First-principles data

compound & space group & functional & DOS within ~0.2 eV of E$_{F}$ [states/eV per atom] & mean Fermi velocity ⟨v$_{F}$⟩ [10⁵ m/s] & Drude plasma energy ħω_p averaged over directions [eV] & mean ρ$_{0}$ × λ over crystal directions [10⁻¹⁶ Ω m²] \\
\hline
YAl$_{3}$ & Fm$\bar{3}$m, #225 & DFT (PBE) & 0.609 & 7.259 & 7.071 & 7.895 \\